Calculated properties

* C20H15NO (space group P-1): r2SCAN+rVV10 shifted to the HSE06 gap refractive index at 589 nm (at 18° from a) 1.70, refractive index at 589 nm (at 23° from b) 2.28, refractive index at 589 nm (at 35° from c) 2.45
* triclinic CoCrV₄O₁₂ (space group P1): r2SCAN+U shifted to the HSE06 gap refractive index at 589 nm (at 30° from a) 2.21, refractive index at 589 nm (at 22° from b) 2.33, refractive index at 589 nm (at 17° from c) 2.58
* monoclinic NaGaSeS (space group Cc): r2SCAN+rVV10 shifted to the HSE06 gap refractive index at 589 nm (at 17° from c) 2.24, refractive index at 589 nm (at 26° from a) 2.35, refractive index at 589 nm (along b) 2.38
* triclinic C₁₆H₁₅N₂O₃P (space group P1̄): r2SCAN+rVV10 shifted to the HSE06 gap refractive index at 589 nm (at 44° from b) 1.62, refractive index at 589 nm (at 50° from b) 1.87, refractive index at 589 nm (at 34° from a) 2.01